Computed values

Q: What does r2SCAN+rVV10 give for orthorhombic SmBiPo [#62]?
A: The formation energy is -1.10 eV per atom.

Experiment gives AgBiSe2 (P-3m1) a formation enthalpy of -94.1 kJ/mol (298 K, EMF).
Task: estimate the r2SCAN+rVV10 result for rhombohedral AgBiSe2 [R-3m].
Answer: formation energy -0.33 eV per atom

Q: What does r2SCAN+rVV10 give for NbNCl [Pmmn]?
A: The formation energy is -1.40 eV per atom.

Task: estimate the r2SCAN+rVV10 result for rhombohedral TlOBr [#166].
Answer: formation energy -0.71 eV per atom

Task: estimate the r2SCAN result for cubic LiCo2Sn [#225].
Answer: formation energy 0.09 eV per atom

Q: What does r2SCAN give for cubic Nd2ZnAl [#225]?
A: The formation energy is -0.37 eV per atom.

Task: estimate the r2SCAN+U result for trigonal Sr7V2O6(PO4)2P2 [#164].
Answer: formation energy -2.81 eV per atom

Task: estimate the HSE06 result for K4RhO5 [I4].
Answer: formation energy -1.05 eV per atom

Q: What does r2SCAN give for monoclinic U3P2Se [#12]?
A: The formation energy is -1.41 eV per atom.

Task: estimate the r2SCAN+U result for Li5Fe2O8 [P2].
Answer: formation energy -1.60 eV per atom

Q: What does r2SCAN give for monoclinic MoSiO4 [#12]?
A: The formation energy is -2.32 eV per atom.

Q: What does PBE give for monoclinic Eu2NbMoN4 [#10]?
A: The formation energy is -0.95 eV per atom.